DD-RSH-CAM run on hexagonal zinc(II) sulfide, Zn_i (remark: further charges may be stable) finished: ZPL position for hole capture by a center of charge +1 = 2.54 eV, relaxation energy for hole capture in charge state +1 = 0.74 eV, average vibrational quantum for hole capture by a center of charge +1 = 31 meV, lower bound on the HR factor for hole capture at charge +1 = 23.6, classical hole capture barrier (q = +1) = 1.09 eV, free-to-bound emission peak (radiative hole capture, initial q = +1) = 1.80 eV
r2SCAN with HSE06 band edges run on Ca5(BO3)3F (Cm), O vacancy, site 4b at 0.43 0.23 0.24 (remark: further charges may be stable) finished: E_ZPL (electron capture, initial charge +2) = 3.10 eV, reorganisation energy λ for electron capture by a centre of charge +2 = 2.12 eV, emission maximum assuming radiative electron capture by a center of charge +2 = 0.98 eV, emission bandwidth at room temperature for electron capture by a center of charge +2 = 0.86 eV
r2SCAN with HSE06 band edges run on α-elemental boron (No. 166), V_B, 18h site at (0.14, 0.86, 0.14) finished: E_ZPL (electron capture, initial charge 0) = 1.48 eV, reorganisation energy λ for electron capture by a centre of charge 0 = 0.25 eV, mean energy of the phonons coupled to electron capture by a center of charge 0 = 65 meV, lower bound on the HR factor for electron capture at charge 0 = 3.8, classical nonradiative multiphonon (NMP) barrier for electron capture in charge state 0 = 1.55 eV, emission maximum assuming radiative electron capture by a center of charge 0 = 1.24 eV
r2SCAN with HSE06 band edges run on Ca2Ge7O16 (No. 117), vanadium replacing germanium, on the 4g position, fractional coordinates 0.37, 0.87, 0 finished: E_ZPL (electron capture, initial charge +1) = 2.73 eV, reorganisation energy λ for electron capture by a centre of charge +1 = 0.92 eV, mean energy of the phonons coupled to electron capture by a center of charge +1 = 77 meV, lower bound on the HR factor for electron capture at charge +1 = 11.9, classical nonradiative multiphonon (NMP) barrier for electron capture in charge state +1 = 0.89 eV, emission maximum assuming radiative electron capture by a center of charge +1 = 1.81 eV
DFT-HSE06 run on α-aluminium oxide (No. 167), Fe_i finished: E_ZPL (electron capture, initial charge +3) = 6.33 eV, reorganisation energy λ for electron capture by a centre of charge +3 = 1.22 eV, mean energy of the phonons coupled to electron capture by a center of charge +3 = 92 meV, lower bound on the HR factor for electron capture at charge +3 = 13.2, classical nonradiative multiphonon (NMP) barrier for electron capture in charge state +3 = 5.37 eV, emission maximum assuming radiative electron capture by a center of charge +3 = 5.11 eV
r2SCAN with HSE06 band edges run on Al2MoO6 (P42/mnm), O vacancy, site 8j at 0.3 0.3 0.33 (remark: further charges may be stable) finished: ZPL position for hole capture by a center of charge +1 = 1.77 eV, relaxation energy for hole capture in charge state +1 = 1.05 eV, average vibrational quantum for hole capture by a center of charge +1 = 69 meV, lower bound on the HR factor for hole capture at charge +1 = 15.1, classical hole capture barrier (q = +1) = 0.12 eV, free-to-bound emission peak (radiative hole capture, initial q = +1) = 0.72 eV
DFT-HSE06 run on ordered In0.25Al0.75As (No. 215), Al_i (remark: further charges may be stable) finished: E_ZPL (electron capture, initial charge +2) = 1.14 eV, reorganisation energy λ for electron capture by a centre of charge +2 = 0.41 eV, emission maximum assuming radiative electron capture by a center of charge +2 = 0.73 eV, emission bandwidth at room temperature for electron capture by a center of charge +2 = 0.34 eV
r2SCAN with HSE06 band edges run on CuBS2 (No. 122), F_S finished: ZPL position for hole capture by a center of charge 0 = 1.74 eV, relaxation energy for hole capture in charge state 0 = 0.33 eV, average vibrational quantum for hole capture by a center of charge 0 = 52 meV, lower bound on the HR factor for hole capture at charge 0 = 6.5, classical hole capture barrier (q = 0) = 1.47 eV, free-to-bound emission peak (radiative hole capture, initial q = 0) = 1.41 eV